We ran PBEsol ΔSCF on r2SCAN+rVV10 geometries on a Cl atom (in Cl3H2HfO3Ti; bonded to Ti; accepting an H bond from O; one of 3 alike) of the adsorbed product of the step Hf-O-H* + TiCl4 → Hf-O-TiCl3* + HCl (earlier: HfCl4 binds at O-H and loses Cl as HCl, then H2O replaces the grafted group's Cl with OH, releasing HCl (three times)) on (101) surface of α-cristobalite SiO₂ with a single-silanol density of 4.9 nm⁻² (surface concentration Γ = 0.61 nm⁻²) (remark: not checked against measurements; the product may have lower forms) and found that its Cl 2p3/2 binding energy shift relative to Cl bonded to Ti in gas-phase TiCl₄ is -1.56 eV.
We ran PBE0-D3(BJ) on gaseous MoO2Cl2 and found that its total dipole moment is 1.17 D, its orbital energy of the HOMO, ε_HOMO is -9.98 eV, its calculated HOMO–LUMO separation is 6.18 eV, its zero-point energy is 24.6 kJ/mol and its standard molar entropy S°_m(298 K) is 338 J/(mol K).
When the strontium palladium antimonide SrPd₂Sb₂ in P4/nmm, tetragonal (cell and coordinates from the r²SCAN meta-GGA) is calculated with DFT-PBEsol, the areal ballistic conductance for transport normal to the (001) plane is 0.241 ×10¹⁵ S/m², the areal ballistic conductance for transport normal to the (100) plane is 0.458 ×10¹⁵ S/m², the areal ballistic conductance for transport normal to the (110) plane is 0.468 ×10¹⁵ S/m², the areal ballistic conductance for transport normal to the (101) plane is 0.438 ×10¹⁵ S/m² and the areal ballistic conductance for transport normal to the (111) plane is 0.455 ×10¹⁵ S/m².
We ran r2SCAN + T-matrix and Boltzmann transport on H_As in gallium arsenide GaAs (charge state +2, off-center H, free-carrier scattering neglected, defect concentration 1×10²⁰ cm⁻³) (remark: this method missed its lab check on dopants that give free carriers; rough, as an atom is too loosely held to be harmonic) and found that its κ_L (300 K, defect mass perturbation only) is 34.8 W/(m K).
When rhombohedral (R3m) InGaZnO₄ in which 6.25% of the In is replaced by W ([W] = 7.7×10²⁰ cm⁻³) (crystal with Ga and Zn in separate layers, periodic array of neutral dopants, at the undoped r2SCAN lattice, site symmetry 3m, no spin-orbit coupling) is calculated with TASK on r2SCAN geometries (remark: not checked against measurements; dopant states pin the Fermi level, so the carrier count is an estimate), the supercell magnetic moment per dopant atom is 2.82 μ_B, the magnetisation projected onto the W atom is 2.22 μ_B and the magnetic moment μ_NN on the neighbors of W is -0.12 μ_B.
We ran DFT-PBEsol on an anatase TiO₂/SiO₂ (001) superlattice (3 and 1 cation planes in turn, stress-free, space group C2, the ideal anatase cell's axes a ≤ b) (remark: not checked against measurements) and found that its mean polar displacement Δ_Ti along a is 0.011 Å, its avg. Ti polar shift ∥ b is 0.011 Å, its average polar displacement of Ti along c is 0.000 Å and its ionic polarization calculated from formal charges is 1.8 μC/cm2.
We ran CCSD(T)//PBE0-D3(BJ) on the gas-phase reaction Hf(NMe2)4(NH3) → Hf(NMe2)4 + NH3 (remark: not checked against measurements) and found that its BDE at 298 K is 43.4 kJ/mol.
When Co_Si in 4H-SiC (4H polytype, charge 0, spin 1/2, on the hexagonal site of Si, about Cs symmetry, nucleus: Co with 4 C at 1.92 to 1.96 Å, part of the defect and with the most spin) is calculated with PBEsol on HSE06 geometries (remark: may be spin-contaminated), the Voronoi spin population of the atom is 0.649 electrons.
We ran RPBE on r2SCAN+rVV10 geometries on a single Ir atom on free-standing graphene with a V_C monovacancy, 2% biaxial tensile strain (remark: the same calculation in r2SCAN+rVV10 missed its lab check; the saddle is unconfirmed) and found that its saddle-point energy for permeation relative to the free atom is -6.08 eV and its saddle-point energy for permeation through the sheet, relative to an adatom on the pristine sheet is -5.31 eV.
When the gas-phase reaction CoCl2(tmeda) + HF → CoFCl(tmeda) + HCl (tmeda: tetramethylethylenediamine) is calculated with transition-state theory on ωB97M(2)//PBE0-D3(BJ) (remark: not checked against measurements; the saddle lies below the separated products; the barrier from the reactants' complex may be much higher), the log10 of the effective first-order rate constant in s⁻¹ for 100 Pa of coreactant at 200 °C is 0.3, the log10 of the effective first-order rate constant in s⁻¹ for 100 Pa of coreactant at 300 °C is 0.7 and the log10 of the effective first-order rate constant in s⁻¹ for 100 Pa of coreactant at 400 °C is 0.9.
When a 4-layer stack of MoS2 in AbA CaC AbA BaB stacking (sites lettered from the bottom, anions in capitals) is calculated with rev-vdW-DF2 with spin-orbit coupling (remark: not checked against measurements), the E_VBM(Γ) − E_vac (top side) is -5.573 eV, the VBM weight on layer 1 from the bottom is 9 %, the VBM weight on layer 2 from the bottom is 36 %, the VBM weight on layer 3 from the bottom is 43 %, the VBM weight on layer 4 from the bottom is 11 % and the CBM at 0.53 of Γ→K vs. vacuum (top surface) is -4.608 eV.
When the reaction O-[C4H12NSi]* + Ru(EtCp)2 → O-Ru(EtCp)* + [C4H12NSi]EtCp* (Ru(EtCp)2 = bis(ethylcyclopentadienyl)ruthenium) at a full inhibitor layer of bis(dimethylamino)dimethylsilane (bound by SiMe2(NMe2)2 + H* → SiC4H12N* + C2H7N; 2.3 per nm²), less one molecule per cell, on hydroxylated m-ZrO₂(1̄11) with 4.5 bridging OH/nm² (supercell area 1.33 nm², p_gas = 10 Pa) is calculated with transition-state theory on optB88-vdW//r2SCAN+rVV10 (remark: not checked against measurements; from a constrained structure, not a true saddle; with estimated vibrations), the decadic logarithm of the rate coefficient in s⁻¹ for reaction out of the adsorbed state at 250 °C is -51.6.
We ran rev-vdW-DF2 on C adsorbed on Ta(110) (C at 1.6 at./nm², strongest binding site) and found that its C height above the topmost atoms of the clean surface is 0.33 Å, its r(C–nearest Ta) is 2.05 Å and its Bader net atomic charge Q(C) is -1.63 e.
We ran scalar-relativistic r2SCAN on the Al + Hf system (two neutral atoms in free space) (spin-polarized (unrestricted), lowest state found) and found that its difference between the numbers of majority- and minority-spin electrons at 0.6 Å is 3, its difference between the numbers of majority- and minority-spin electrons at 0.7 Å is 1, its difference between the numbers of majority- and minority-spin electrons at 0.8 Å is 1, its difference between the numbers of majority- and minority-spin electrons at 0.9 Å is 3, its difference between the numbers of majority- and minority-spin electrons at 1 Å is 5 and its difference between the numbers of majority- and minority-spin electrons at 1.1 Å is 5.
We ran DFT (r2SCAN) on Cu_N in tungsten nitride W₂N in I4₁/amd, tetragonal (remark: not checked against measurements; the host's order may not be its lowest; the ideal crystal is unstable in this method) and found that its E_sol(Cu) vs. bulk Cu and N₂ is 4.96 eV.
We ran RPBE//r2SCAN+rVV10 on the reaction SiH4(g) → SiH3* + H* (dissociative adsorption) at the two atoms of one dimer (bare Ge and bare Ge) on H-terminated Si(001)-(2×1) except at the reaction site (periodic surface cell, 2.36 nm²) (remark: r2SCAN+rVV10 missed its lab check on barriers) and found that its ΔE‡ (from the adsorbed state) is 0.62 eV, its apparent activation energy (TS relative to the separated reactants) is 0.69 eV, its reverse activation energy is 1.83 eV and its ΔE‡_overall, largest rise from any state to a subsequent one is 0.69 eV.